DFT results

crystal, space group, system, theory, remark, result
monoclinic hafnia, No. 14, "F-vacancy pair (F_{O}–V_{O}), charge 0, spin 1/2, on the O site with 4 Hf at a mean 2.20 Å and the O site with 3 Hf at a mean 2.08 Å, about C1 symmetry, nucleus: Hf with 6 O at 2.08 to 2.23 Å, 3.28 Å from the atom with the most spin", PBEsol on HSE06 geometries, "hardly checked against measurements for such a metal; the orbital term is left out, and may be large; the isotropic part lacks core polarization", ¹⁷⁷Hf Fermi contact hyperfine interaction -11.7 MHz; axial part (A∥ − A_iso)/2 of the ¹⁷⁷Hf hyperfine tensor 6.31 MHz
β-Si3N4, P63/m, "C on Si's site, charge -3, spin 1/2, about C1 symmetry, nucleus: Si with 4 N at 1.72 to 1.77 Å, 2.92 Å from the atom with the most spin", r2SCAN on HSE06 geometries, this charge is never the stable one; the isotropic part lacks core polarization, A_iso(²⁹Si) -26.2 MHz; silicon-29 dipolar hyperfine coupling constant (A∥ − A_iso)/2 -2.47 MHz
amorphous Ta2O5 surface bearing 4.7 OH groups per nm², -, "HfCl4 adsorbed, 10 Pa gas pressure, 1.27 nm² cell", transition-state theory on r2SCAN+rVV10, not checked against measurements; one patch of a glass that a learned potential made; the slab has a lower form, "log10 θ_mol,eq (fractional, non-reactive) at 250 °C 0.0"
isolated neutral Ar–As diatomic system, -, most stable electronic state found within the spin-unrestricted approach, scalar-relativistic LDA, unlike r2SCAN's, net number of unpaired electrons at 0.8 Å 1